Calculated properties

InGaZnO4 with an amorphous structure, O atom (bonded to 1 In and 2 Ga; to 1 In, 2 Ga and 1 Zn without the defect; 2.85 Å from the defect) at an O vacancy holding one H (charge -1; as H on metal; the missing O was bonded to 1 In, 1 Ga and 2 Zn; nearest metals Ga at 2.0 Å, In at 2.1 Å, Zn at 2.3 Å, Zn at 2.4 Å and In at 3.6 Å) by HSE06 on r2SCAN geometries (remark: such values missed their lab check; a learned potential made the glass; it may ionize in a larger cell; metals trap two of the electrons, and in HSE06 such forms are almost never as stable as charge +1) -> ¹⁷O NMR quadrupolar coupling parameter C_Q 5.39 MHz
a-InGaZnO (In:Ga:Zn = 4:1:1), O atom (bonded to 4 In at 2.11 to 2.31 Å), defect-free, quenched sample 2 by r2SCAN (remark: such values missed their lab check; a learned potential made the glass) -> ¹⁷O NMR quadrupolar coupling parameter C_Q -2.31 MHz, quadrupole asymmetry parameter η 0.75
amorphous In-Ga-Zn oxide (In:Ga:Zn = 2:1:3), O atom (bonded to 4 In at 2.09 to 2.52 Å), defect-free, quenched sample 1 by r2SCAN (remark: such values missed their lab check; a learned potential made the glass) -> ¹⁷O NMR quadrupolar coupling parameter C_Q 1.69 MHz, quadrupole asymmetry parameter η 0.56
a-InGaZnO (In:Ga:Zn = 2:1:1), O atom (bonded to 2 In and 2 Ga; 3.49 Å from the defect) at interstitial H (charge +1; as a hydroxyl; nearest metals Zn at 2.3 Å, Zn at 2.3 Å, In at 2.6 Å, Ga at 2.8 Å and In at 3.0 Å) by LAK on r2SCAN geometries (remark: such values missed their lab check; a learned potential made the glass) -> ¹⁷O NMR quadrupolar coupling parameter C_Q -2.88 MHz
amorphous In-Ga-Zn oxide (In:Ga:Zn = 4:2:3), O atom (bonded to 2 In and 1 Ga at 1.83 to 2.18 Å), defect-free, quenched sample 2 by r2SCAN (remark: such values missed their lab check; a learned potential made the glass; the sign means little, as η is near 1) -> ¹⁷O NMR quadrupolar coupling parameter C_Q -5.26 MHz, quadrupole asymmetry parameter η 0.98
amorphous ternary oxide containing indium and gallium in a mole ratio of 2 to 1, O atom (bonded to 2 In and 1 Ga; to 3 In and 1 Ga without the defect; 3.95 Å from the defect) at an O vacancy holding one H (charge -1; as H on metal; the missing O was bonded to 2 In and 1 Ga; nearest metals In at 1.4 Å, In at 1.9 Å, Ga at 2.2 Å, In at 3.4 Å and In at 3.4 Å) by LAK on r2SCAN geometries (remark: such values missed their lab check; a learned potential made the glass; metals trap two of the electrons, and in HSE06 such forms are almost never as stable as charge +1; the sign means little, as η is near 1) -> ¹⁷O NMR quadrupolar coupling parameter C_Q -2.37 MHz
a-InGaZnO (In:Ga:Zn = 1:3:2), O atom (bonded to 3 Ga; 3.39 Å from the defect) at interstitial H (charge -1; as a hydroxyl; nearest metals Zn at 2.2 Å, Ga at 2.5 Å, Ga at 2.7 Å, In at 2.8 Å and Ga at 3.0 Å) by HSE06 on r2SCAN geometries (remark: such values missed their lab check; a learned potential made the glass; it may ionize in a larger cell; metals trap two of the electrons, and in HSE06 such forms are almost never as stable as charge +1; includes a lasting rearrangement of the glass) -> ¹⁷O NMR quadrupolar coupling parameter C_Q 6.15 MHz
a-InGaZnO (In:Ga:Zn = 1:2:1), O atom (bonded to 3 In and 1 Ga; to 2 In and 1 Ga without the defect; 2.58 Å from the defect) at interstitial H (charge -1; as H on metal; nearest metals In at 1.8 Å, In at 2.6 Å, In at 3.2 Å, In at 3.4 Å and Ga at 3.4 Å) by LAK on r2SCAN geometries (remark: such values missed their lab check; a learned potential made the glass; usually not the lowest form at this charge) -> ¹⁷O NMR quadrupolar coupling parameter C_Q 2.53 MHz
amorphous In-Ga-Zn oxide (In:Ga:Zn = 3:1:1), O atom (bonded to 2 In, 1 Ga and 1 Zn; 3.94 Å from the defect) at interstitial H (charge -1; as a hydroxyl; nearest metals In at 2.7 Å, In at 2.7 Å, In at 3.0 Å, In at 3.3 Å and In at 3.5 Å) by r2SCAN (remark: such values missed their lab check; a learned potential made the glass; it may ionize in a larger cell; metals trap two of the electrons, and in HSE06 such forms are almost never as stable as charge +1) -> ¹⁷O NMR quadrupolar coupling parameter C_Q 2.34 MHz, quadrupole asymmetry parameter η 0.44
a-InGaZnO (In:Ga:Zn = 2:2:1), O atom (bonded to 3 In and 1 Ga; 2.94 Å from the defect) at interstitial H (charge +1; as a hydroxyl; nearest metals Ga at 2.3 Å, Ga at 2.5 Å, Ga at 2.5 Å, In at 2.6 Å and Zn at 3.0 Å) by LAK on r2SCAN geometries (remark: such values missed their lab check; a learned potential made the glass) -> ¹⁷O NMR quadrupolar coupling parameter C_Q 2.43 MHz
a-InGaZnO (In:Ga:Zn = 3:2:1), O atom (bonded to 2 In and 1 Ga at 1.83 to 2.12 Å), defect-free, quenched sample 2 by r2SCAN with semicore states (remark: such values missed their lab check; a learned potential made the glass) -> ¹⁷O NMR quadrupolar coupling parameter C_Q 5.74 MHz
a-InGaZnO (In:Ga:Zn = 1:3:6), O atom (bonded to 1 In and 2 Ga; 3.48 Å from the defect) at an O vacancy (charge 0; the missing O was bonded to 2 In, 1 Ga and 1 Zn; nearest metals Zn at 1.8 Å, In at 1.8 Å, Ga at 2.3 Å, In at 2.6 Å and Zn at 3.3 Å) by r2SCAN (remark: such values missed their lab check; a learned potential made the glass; it may ionize in a larger cell) -> ¹⁷O NMR quadrupolar coupling parameter C_Q 4.36 MHz, quadrupole asymmetry parameter η 0.79
a-InGaZnO (In:Ga:Zn = 5:1:6), O atom (bonded to 2 In and 1 Zn; 2.52 Å from the defect) at an O vacancy (charge 0; the missing O was bonded to 3 In; nearest metals In at 1.3 Å, In at 2.2 Å, In at 3.0 Å, Zn at 3.3 Å and In at 3.3 Å) by HSE06 on r2SCAN geometries (remark: such values missed their lab check; a learned potential made the glass; includes a lasting rearrangement of the glass) -> ¹⁷O NMR quadrupolar coupling parameter C_Q 5.29 MHz
a-InGaZnO (In:Ga:Zn = 3:1:2), O atom (bonded to 2 In and 1 Ga at 1.85 to 2.06 Å), defect-free, quenched sample 5 by LAK on r2SCAN geometries (remark: such values missed their lab check; a learned potential made the glass) -> ¹⁷O NMR quadrupolar coupling parameter C_Q 5.42 MHz
a-InGaZnO (In:Ga:Zn = 5:1:3), O atom (bonded to 2 In and 1 Ga; 3.15 Å from the defect) at an O vacancy holding two H (charge +2; as one H on metal and a hydroxyl; the missing O was bonded to 3 In and 1 Zn; nearest metals In at 2.1 Å, In at 2.1 Å, In at 2.6 Å, Zn at 2.7 Å and In at 3.6 Å) by HSE06 on r2SCAN geometries (remark: such values missed their lab check; a learned potential made the glass; includes a lasting rearrangement of the glass) -> ¹⁷O NMR quadrupolar coupling parameter C_Q 5.34 MHz
amorphous ternary oxide containing gallium and zinc in a mole ratio of 1 to 2, O atom (bonded to 1 Ga and 3 Zn; 3.58 Å from the defect) at interstitial H (charge +1; as a hydroxyl; nearest metals Ga at 2.4 Å, Zn at 2.4 Å, Zn at 2.4 Å, Zn at 2.7 Å and Zn at 2.9 Å) by LAK on r2SCAN geometries (remark: such values missed their lab check; a learned potential made the glass; includes a lasting rearrangement of the glass) -> ¹⁷O NMR quadrupolar coupling parameter C_Q -2.57 MHz
a-InGaZnO (In:Ga:Zn = 1:1:2), O atom (bonded to 1 In, 1 Ga and 2 Zn; 2.55 Å from the defect) at an O vacancy (charge 0; the missing O was bonded to 1 In, 1 Ga and 2 Zn; nearest metals Zn at 1.6 Å, Zn at 1.7 Å, In at 2.1 Å, Ga at 2.9 Å and Ga at 3.7 Å) by HSE06 on r2SCAN geometries (remark: such values missed their lab check; a learned potential made the glass; includes a lasting rearrangement of the glass; the sign means little, as η is near 1) -> ¹⁷O NMR quadrupolar coupling parameter C_Q 2.35 MHz
amorphous ternary oxide containing indium and gallium in a mole ratio of 1 to 5, O atom (bonded to 2 In and 2 Ga; 3.95 Å from the defect) at interstitial H (charge -1; as a hydroxyl; nearest metals Ga at 2.4 Å, Ga at 2.7 Å, In at 2.7 Å, Ga at 2.9 Å and Ga at 3.6 Å) by r2SCAN (remark: such values missed their lab check; a learned potential made the glass; metals trap two of the electrons, and in HSE06 such forms are almost never as stable as charge +1; includes a lasting rearrangement of the glass; the sign means little, as η is near 1) -> ¹⁷O NMR quadrupolar coupling parameter C_Q -4.17 MHz, quadrupole asymmetry parameter η 0.96
amorphous In-Ga oxide (In:Ga = 3:1), O atom (bonded to 3 In at 2.11 to 2.17 Å), defect-free, quenched sample 4 by r2SCAN (remark: such values missed their lab check; a learned potential made the glass) -> ¹⁷O NMR quadrupolar coupling parameter C_Q 3.80 MHz, quadrupole asymmetry parameter η 0.74
amorphous In-Ga-Zn oxide (In:Ga:Zn = 10:1:1), O atom (bonded to 3 In and 1 Ga; 3.28 Å from the defect) at an O vacancy (charge 0; the missing O was bonded to 3 In; nearest metals In at 1.8 Å, In at 1.8 Å, In at 3.0 Å, In at 3.2 Å and In at 3.5 Å) by r2SCAN (remark: such values missed their lab check; a learned potential made the glass) -> ¹⁷O NMR quadrupolar coupling parameter C_Q -0.70 MHz, quadrupole asymmetry parameter η 0.40
amorphous In-Ga-Zn oxide (In:Ga:Zn = 1:4:1), O atom (bonded to 1 In and 2 Ga; to 1 In and 3 Ga without the defect; 3.30 Å from the defect) at interstitial H (charge +1; as a hydroxyl; nearest metals Ga at 2.5 Å, Ga at 2.5 Å, Ga at 2.7 Å, Ga at 2.7 Å and Ga at 2.8 Å) by LAK on r2SCAN geometries (remark: such values missed their lab check; a learned potential made the glass) -> ¹⁷O NMR quadrupolar coupling parameter C_Q 3.55 MHz
amorphous ternary oxide containing indium and zinc in a mole ratio of 1 to 1, O atom (bonded to 2 In and 1 Zn; 2.50 Å from the defect) at an O vacancy holding one H (charge -1; as H on metal; the missing O was bonded to 4 In; nearest metals In at 1.9 Å, In at 2.1 Å, In at 2.3 Å, In at 2.6 Å and Zn at 3.1 Å) by r2SCAN (remark: such values missed their lab check; a learned potential made the glass; it may ionize in a larger cell; metals trap two of the electrons, and in HSE06 such forms are almost never as stable as charge +1) -> ¹⁷O NMR quadrupolar coupling parameter C_Q 5.07 MHz, quadrupole asymmetry parameter η 0.32
amorphous In-Ga-Zn oxide (In:Ga:Zn = 1:1:4), O atom (bonded to 1 Ga and 3 Zn; 3.02 Å from the defect) at an O vacancy (charge +2; the missing O was bonded to 1 In, 1 Ga and 1 Zn; nearest metals Ga at 1.9 Å, In at 2.1 Å, Zn at 2.3 Å, Zn at 3.2 Å and Zn at 3.3 Å) by r2SCAN (remark: such values missed their lab check; a learned potential made the glass; includes a lasting rearrangement of the glass) -> ¹⁷O NMR quadrupolar coupling parameter C_Q 2.09 MHz, quadrupole asymmetry parameter η 0.49
amorphous ternary oxide containing indium and zinc in a mole ratio of 1 to 2, O atom (bonded to 1 In and 3 Zn; 3.79 Å from the defect) at an O vacancy (charge +2; the missing O was bonded to 1 In and 3 Zn; nearest metals In at 2.3 Å, Zn at 2.4 Å, Zn at 2.5 Å, Zn at 2.7 Å and Zn at 3.3 Å) by LAK on r2SCAN geometries (remark: such values missed their lab check; a learned potential made the glass) -> ¹⁷O NMR quadrupolar coupling parameter C_Q 2.11 MHz